Simulation summary

interstitial H near the interface of SiO2 on 4H-SiC(1-100), 2.0 Å into the 4H-SiC from interface 1, bonded to 1 C + 1 Si at charge +1, bonded to 1 C at charge -1 by HISS (remark: one site in one model; shallow levels aren't counted) => favoured charge state with the Fermi energy at the 4H-SiC VBM 1 e, defect charge state with the Fermi level at the conduction band edge of 4H-SiC -1 e